First-principles data

[rev-vdW-DF2//r2SCAN+rVV10] a-SiO2 with an OH site density of 4.1 sites/nm², reaction O-H* + Ru(EtCp)(NC4H4) → O-Ru(EtCp)* + pyrrole (Ru(EtCp)(NC4H4) = (ethylcyclopentadienyl)(pyrrolyl)ruthenium), 1.45 nm² cell (remark: r2SCAN+rVV10 missed its lab check on barriers; a lower path may exist; one patch of a glass that a learned potential made; the slab has a lower form): activation barrier from the adsorbed state = 1.03 eV, apparent activation energy relative to the separated reactants = -0.41 eV
[HSE06-D3(BJ)//r2SCAN+rVV10] H-terminated Si(100)-(2×1), one H per surface dimer atom, reaction Hf(MeCp)2Me(OMe) → Hf(MeCp)2(OMe)* + Me* (opening one of the surface's Si-Si bonds; Hf(MeCp)2Me(OMe) = methoxo(methyl)bis(methylcyclopentadienyl)hafnium), 1.18 nm² cell (remark: r2SCAN+rVV10 missed its lab check on barriers; from a constrained structure, not a true saddle): activation barrier from the adsorbed state = 1.37 eV, apparent activation energy relative to the separated reactants = 0.53 eV